{"compound": "TlSnCl3", "space_group": "No. 2", "method": "HISS", "calculated widest gap in the density of states around EF [eV]": 3.815, "calculated energy of the lowest unoccupied state relative to the highest occupied state [eV]": 3.815}
{"compound": "TiAuAl2", "space_group": "No. 123", "system": "point defect V_Ti^{0}, 32-atom host supercell", "method": "HSE", "electronic density of states near the Fermi level (within about 0.4 eV) [states/eV per atom]": 0.375}
{"compound": "CuMn5S8", "space_group": "No. 119", "system": "point defect Cd_Mn (4-fold site), on 1 of 10 sublattice sites", "method": "r²SCAN", "electronic density of states near the Fermi level (within about 0.4 eV) [states/eV per atom]": 0.397, "spin polarisation near the Fermi level [%]": 96.25, "net spin magnetic moment per cell [μ_B]": 25, "maximum site-projected spin moment [μ_B]": 4.061}
{"compound": "Ir3Pt", "space_group": "No. 166", "system": "(11-20)-oriented surface, d_slab = 6.8 Å", "method": "LDA", "electronic density of states near the Fermi level (within about 0.2 eV) [states/eV per atom]": 1.429}